DFT results

CrHf3S8 (R-3m) by r²SCAN+rVV10 → ΔHf -1.49 eV/atom
CuBe2GaTe4 (I-42m) by HSE06+D3 → ΔHf -0.38 eV/atom